DFT results

clean Si(001)-(2×1) surface with As as the topmost atomic layer, neutral N atom on Si's site, periodic surface cell, 2.36 nm²
functional: rev-vdW-DF2//r2SCAN+rVV10
remark: r2SCAN+rVV10 missed its lab check; includes a rearrangement of the surface; the dopant has lost some of that site's bonds
segregation energy from layer 9 to layer 3 (between dimer rows), negative if favorable: 0.25 eV